DFT-r2SCAN gives Sc3PS2 (space group No. 164) an average interband contribution to Im(ε) in the 800–2500 nm range of 1.3.

r2SCAN+U+rVV10 predicts that VF4 (vanadium fluoride) (space group No. 53) has a linear pressure coefficient of Eg of -21.1 meV/GPa, a calculated derivative of the band gap with respect to ln V of 0.41 eV, a calculated direct band gap deformation potential ∂Eg,dir/∂ln V of 0.23 eV, a d ln μ/d ln V of the magnetic moment μ of 0.03 and a bulk modulus (K) of 19.4 GPa.